{"compound": "amorphous InGaZnO4 of low density (4.75 g/cm³)", "system": "O atom (bonded to 1 In, 1 Ga and 2 Zn; 3.78 Å from the defect) at an O vacancy holding one H (charge -1; as H on metal; the missing O was bonded to 2 In, 1 Ga and 1 Zn; nearest metals Zn at 2.1 Å, Ga at 2.2 Å, In at 2.6 Å, Ga at 3.2 Å and In at 3.2 Å)", "method": "r2SCAN", "remark": "not checked against measurements; a learned potential made the glass; it may ionize in a larger cell; metals trap two of the electrons, and in HSE06 such forms are almost never as stable as charge +1; includes a lasting rearrangement of the glass; without the cell's charged background, about 0.2 eV higher per unit of positive charge; with the core hole its sign may differ", "initial-state oxygen 1s core-electron binding energy minus its mean value in the film without defects [eV]": 0.01, "O 1s binding energy shift without final-state effects, relative to the same atom in the absence of the defect [eV]": -0.01}